Calculated properties

| crystal | case | method | remark | +1/-1 transition energy with respect to the valence-band top of monoclinic HfO2 [eV] |
|---|---|---|---|---|
| an O vacancy with added F near the interface of monoclinic HfO2(001) on amorphous SiO2 | 0.6 Å into the amorphous SiO2 from interface 1 | HISS | one site in one model; includes a wider rearrangement of the stack; its depth differs with its charge; the same calculation in HSE06 missed its lab check | 5.74 |